| crystal | symmetry | system | method | remark | result |
|---|---|---|---|---|---|
| tetragonal ScRu₂GeP | I4mm, no. 107 | - | r²SCAN | - | density 7.409 g/cm³; mean distance to the nearest neighbour 2.456 Å; lattice constant a 4.078 Å; lattice constant c 9.451 Å; mean distance from the Sc site to its 18 nearest neighbours 3.167 Å |
| tetragonal strontium selenide Sr₂Se₃ | I4₁md, no. 109 | - | r²SCAN | - | density 4.811 g/cm³; mean distance to the nearest neighbour 2.811 Å; lattice constant a 5.965 Å; lattice constant c 15.99 Å; mean distance from the Sr site to its first shell of neighbours 3.379 Å |
| orthorhombic barium magnesium phosphide Ba₂MgP₂ | Cmc2₁, no. 36 | - | r²SCAN | - | density 3.912 g/cm³; mean distance to the nearest neighbour 2.857 Å; lattice constant a 4.486 Å; lattice constant b 16.96 Å; lattice constant c 8.053 Å; mean distance from the P site to its first shell of neighbours 3.072 Å |
| monoclinic Nb₄AsP₃ | C2, no. 5 | - | r²SCAN | - | density 6.856 g/cm³; mean distance to the nearest neighbour 2.545 Å; lattice constant a 4.763 Å; lattice constant b 11.52 Å; lattice constant c 4.763 Å; β of the conventional cell 90.39 ° |
| Al2RuCu | Fm-3m | - | r²SCAN | - | density 6.945 g/cm³; mean distance to the nearest neighbour 2.570 Å; lattice constant a 5.935 Å; mean distance from the Al site to its 8 nearest neighbours 2.570 Å |
| tetragonal LuSi₂TaO₈ | I4̄m2, no. 119 | - | r²SCAN | - | density 6.919 g/cm³; mean distance to the nearest neighbour 1.709 Å; lattice constant a 6.614 Å; lattice constant c 5.925 Å; mean distance from the Lu site to its 8 nearest neighbours 2.255 Å |
| rhombohedral B₃Al₂P₄As | R3m, no. 160 | - | r²SCAN | - | density 3.076 g/cm³; mean distance to the nearest neighbour 2.091 Å; lattice constant a 3.479 Å; lattice constant c 44.06 Å; mean distance from the B site to its 4 nearest neighbours 2.076 Å |
| cubic Sn₄BN₃ | Pm3̄m, no. 221 | - | r²SCAN | - | density 7.874 g/cm³; mean distance to the nearest neighbour 2.405 Å; lattice constant a 4.810 Å; mean distance from the Sn site to its 6 nearest neighbours 2.405 Å |
| monoclinic La-Ni-Pt-Zn compound La₄NiPt₃Zn₂ | Cm, no. 8 | - | PBEsol | - | density 10.28 g/cm³; mean distance to the nearest neighbour 2.750 Å; lattice constant a 7.181 Å; lattice constant b 8.563 Å; lattice constant c 7.162 Å; β of the conventional cell 102.7 ° |
| tetragonal ZrTa₂CN₂ | I4mm, no. 107 | - | r²SCAN | - | density 12.04 g/cm³; mean distance to the nearest neighbour 2.189 Å; lattice constant a 3.155 Å; lattice constant c 13.66 Å; mean distance from the Ta site to its 6 nearest neighbours 2.252 Å |
| rhombohedral scandium niobium phosphide ScNbP₂ | R3̄m, no. 166 | - | r²SCAN | - | density 4.814 g/cm³; mean distance to the nearest neighbour 2.570 Å; lattice constant a 3.627 Å; lattice constant c 18.15 Å; mean distance from the Nb site to its 6 nearest neighbours 2.556 Å |
| Rb2AuF | R-3m | - | HSE06 | - | density 5.031 g/cm³; mean distance to the nearest neighbour 3.071 Å; lattice constant a 4.361 Å; lattice constant c 23.26 Å; mean distance from the F site to its 6 nearest neighbours 2.948 Å |
| monoclinic molybdenum tungsten selenide MoWSe₆ | C2/m, no. 12 | - | r²SCAN | - | density 7.059 g/cm³; mean distance to the nearest neighbour 2.480 Å; lattice constant a 12.59 Å; lattice constant b 8.936 Å; lattice constant c 8.902 Å; β of the conventional cell 134.9 ° |
| Sb2S2Te | R3m | - | rev-vdW-DF2 | - | density 5.410 g/cm³; mean distance to the nearest neighbour 2.846 Å; lattice constant a 4.045 Å; lattice constant c 28.29 Å; shortest distance from Sb to another atom 2.720 Å |
| cubic Mg-Ti-Cu-Pt compound MgTiCuPt | F4̄3m, no. 216 | - | r²SCAN | - | density 9.150 g/cm³; mean distance to the nearest neighbour 2.691 Å; lattice constant a 6.216 Å; mean distance from the Cu site to its 12 nearest neighbours 2.830 Å |
| Y3ZnAlIn | I4/mmm | - | r²SCAN | - | density 5.420 g/cm³; mean distance to the nearest neighbour 3.137 Å; lattice constant a 5.092 Å; lattice constant c 22.40 Å; mean distance from Al to its 8 nearest neighbours 3.196 Å; mean distance from In to its 8 nearest neighbours 3.196 Å |
| tetragonal hafnium zirconium lead oxide HfZr₂PbO₈ | I4̄2m, no. 121 | - | r²SCAN | - | density 8.250 g/cm³; mean distance to the nearest neighbour 2.080 Å; lattice constant a 5.136 Å; lattice constant c 10.62 Å; mean distance from Zr to its 4 nearest neighbours 2.076 Å; mean distance from Hf to its 4 nearest neighbours 2.103 Å |
| cubic indium manganese zinc fluoride In₂MnZnF₆ | Fm3̄m, no. 225 | -1% (110) biaxial strain | HSE06 | - | density 5.212 g/cm³; mean distance to the nearest neighbour 2.241 Å; shortest distance from In to its first shell of neighbours 2.936 Å; longest distance from In to its first shell of neighbours 3.009 Å; strain normal to the (110) plane 1.075 % |
| tetragonal lanthanum hafnium germanide LaHfGe | P4/nmm, no. 129 | - | r²SCAN | - | density 8.550 g/cm³; mean distance to the nearest neighbour 2.974 Å; lattice constant a 4.288 Å; lattice constant c 8.239 Å; mean distance from the Hf site to its 8 nearest neighbours 2.949 Å |
| rhombohedral Sc₂GeS₄ | R3̄m, no. 166 | - | r2SCAN+D3(BJ) | - | density 3.051 g/cm³; mean distance to the nearest neighbour 2.432 Å; lattice constant a 3.558 Å; lattice constant c 43.32 Å; mean distance from the S site to its 3 nearest neighbours 2.434 Å |
| orthorhombic strontium lead telluride SrPb₃Te₄ | Cmmm, no. 65 | - | r²SCAN | - | density 7.083 g/cm³; mean distance to the nearest neighbour 3.282 Å; lattice constant a 9.322 Å; lattice constant b 13.18 Å; lattice constant c 4.655 Å; mean distance from the Te site to its 6 nearest neighbours 3.294 Å |
| tetragonal Ca-Y-Ga compound Ca₂YGa₃ | P4/mmm, no. 123 | - | r²SCAN | - | density 4.408 g/cm³; mean distance to the nearest neighbour 3.114 Å; lattice constant a 3.618 Å; lattice constant c 10.88 Å; mean distance from the Ga site to its first shell of neighbours 3.292 Å |
| orthorhombic Ga₃P₂As | Imm2, no. 44 | - | PBEsol | - | density 4.581 g/cm³; mean distance to the nearest neighbour 2.367 Å; lattice constant a 3.899 Å; lattice constant b 11.69 Å; lattice constant c 5.505 Å; mean distance from the Ga site to its 4 nearest neighbours 2.386 Å |
| monoclinic iron tantalum selenide FeTaSe₃ | P2₁/m, no. 11 | - | r2SCAN+D3(BJ) | not the ground state | density 7.191 g/cm³; mean distance to the nearest neighbour 2.465 Å; lattice constant a 6.928 Å; lattice constant b 3.528 Å; lattice constant c 9.304 Å; β of the conventional cell 105.8 ° |